Al<sub>2</sub>GaV<sub>5</sub>, (100) slab, ~9 Å slab cut parallel to the {110} planes of the tetragonal parent structure; DFT (PBEsol); cell parameter a 3.659 Å; lattice parameter b 16.20 Å; average nearest-neighbor distance 2.543 Å; thickness excluding van der Waals radii 7.644 Å
Ga<sub>2</sub>CuTa in #123, molybdenum dopant on a tantalum site, 1 out of 8; DFT (r2SCAN); cell parameter a 3.923 Å; lattice constant c 3.765 Å; average distance from the dopant site to its 12 nearest neighbors 2.730 Å; change in average atomic volume -0.482 %
TaHfN in #129; DFT (r2SCAN); cell parameter a 3.303 Å; lattice constant c 7.738 Å; mass density 14.69 g/cm³; average nearest-neighbor distance 2.164 Å; minimum atomic pair distance r<sub>min</sub> 2.153 Å
Ni4AgAl5 in P4/mmm; DFT (r2SCAN); cell parameter a 2.881 Å; lattice constant c 15.19 Å
CaB<sub>2</sub>F<sub>8</sub> in #12; r²SCAN+rVV10; cell parameter a 9.717 Å; lattice parameter b 5.611 Å; lattice constant c 4.660 Å; mass density 2.793 g/cm³; average nearest-neighbor distance 1.477 Å; mean separation ⟨d⟩ between calcium and its 6 closest neighbors 2.257 Å
AlNiCoRu in #119; DFT (r2SCAN); cell parameter a 3.586 Å; lattice constant c 7.678 Å
orthorhombic-II hafnium(IV) oxide, phosphorus dopant on an oxygen site (3-fold site), 1 out of 16; hybrid DFT (HSE06); cell parameter a 5.671 Å; lattice parameter b 3.343 Å; lattice constant c 6.589 Å; average distance from the dopant site to its 3 nearest neighbors 2.503 Å; change in average atomic volume 5.191 %
RuPt in P4/nmm, Ni substituting for Pt, 1 in 16; DFT (r2SCAN); cell parameter a 2.704 Å; lattice constant c 7.803 Å; average distance from the dopant site to its 12 nearest neighbors 2.735 Å; change in average atomic volume -0.874 %
Ga<sub>5</sub>AgMg<sub>4</sub> in #123; DFT (r2SCAN); cell parameter a 3.012 Å; lattice constant c 19.89 Å; mass density 5.095 g/cm³; average nearest-neighbor distance 2.902 Å; minimum atomic pair distance r<sub>min</sub> 2.852 Å
AlCuZr in #157; DFT (r2SCAN); cell parameter a 6.574 Å; lattice constant c 3.967 Å
chalcopyrite silver indium ditelluride, arsenic dopant on a tellurium site, 1 out of 16; DFT (r2SCAN) (remark: doubtful: the k-mesh, or the interpolation on it, may be too coarse); cell parameter a 6.498 Å; lattice constant c 12.73 Å
CsGdMnSe3 in Cmcm, Cl substituting for Se (next to 2 Mn), 1 in 18; DFT (PBEsol) (remark: not the ground state); cell parameter a 4.162 Å; lattice parameter b 15.74 Å; lattice constant c 10.96 Å; average distance from the dopant site to its 2 nearest neighbors 2.609 Å; change in average atomic volume -0.790 %
Ge<sub>11</sub>Si in #5, indium dopant on a silicon site, 1 out of 4; DFT (r2SCAN); cell parameter a 5.677 Å; lattice parameter b 17.02 Å; lattice constant c 5.673 Å; average distance from the dopant site to its 4 nearest neighbors 2.574 Å; change in average atomic volume 1.269 %
In2Al4P3As3 in P3m1, Ge substituting for In (next to 3 As and 1 P), 1 in 8; DFT (r2SCAN); cell parameter a 4.018 Å; lattice constant c 19.96 Å; average distance from the dopant site to its 4 nearest neighbors 2.489 Å; change in average atomic volume -0.561 %
orthorhombic lanthanum orthotantalate, tellurium dopant on a tantalum site, dopant: Te, 12.5%; hybrid DFT (HSE06); cell parameter a 3.907 Å; lattice parameter b 15.12 Å; lattice constant c 5.597 Å; average distance from the dopant site to its 6 nearest neighbors 2.048 Å; change in average atomic volume 0.579 %
V<sub>2</sub>TaSi<sub>6</sub> in #21; DFT (r2SCAN); cell parameter a 4.652 Å; lattice parameter b 7.982 Å; lattice constant c 6.402 Å; mass density 6.306 g/cm³; average nearest-neighbor distance 2.488 Å; minimum atomic pair distance r<sub>min</sub> 2.448 Å